Calculated properties

With LAK, we obtain for F interstitial in a TiN(001)/monoclinic HfO2(010)/TiN(001) stack containing 7.5 additional O per nm² (10.8 Å from the electrode's outer plane at interface 2, in the monoclinic HfO2, 9.4×10¹³ per cm²) (remark: one site in one model; only one void was searched; not checked against measurements) a formation energy with the electron reservoir at the electrode Fermi level and F2 molecules as the atomic reservoir of -2.08 eV. With DFT (PBEsol), we obtain for Y-for-Hf substitution in a monoclinic HfO2(010) stack with Mo(110) electrodes on both sides (2.6 Å from the electrode's outer plane at interface 1, at a site bonded to 1 Mo + 5 O, 9.4×10¹³ per cm²) (remark: one site in one model; not checked against measurements) a formation energy at the electrode's Fermi level against hcp Y and hcp Hf of -0.53 eV. With LAK, we obtain for substitutional Y on the Hf site in an a-HfO2/a-SiO2 stack between TiN(001) electrodes with an excess of 1.7 O per nm² (2.6 Å from the electrode's outer plane at interface 1 (with the amorphous HfO2), at a site bonded to 1 N + 6 O, 8.6×10¹³ per cm²) (remark: one site in one model; includes a wider rearrangement of the stack; not checked against measurements) a formation energy at the electrode's Fermi level against hcp Y and hcp Hf of -0.31 eV. Calculations on H_i in a supercell of a-SiO2 between TaN(001) electrode slabs with an added 4.0 O per nm² (3.2 Å inside the electrode from interface 1, 8.0×10¹³ per cm²) with DFT (PBEsol) (remark: one site in one model; not checked against measurements) yield a formation energy with the electron reservoir at the electrode Fermi level and H2 molecules as the atomic reservoir of 1.38 eV. With DFT (r2SCAN), we obtain for Al on N's site in a stack of amorphous Ta2O5 between TiN(001) electrodes with 5.2 more O per nm² (1.5 Å from the electrode's outer plane at interface 1, at a site bonded to 5 Ti, 8.6×10¹³ per cm²) (remark: one site in one model; the defect moves or rebonds away from this site; includes a wider rearrangement of the stack; not checked against measurements) a formation energy at the electrode's Fermi level (against fcc Al and N2 molecules) of 1.67 eV.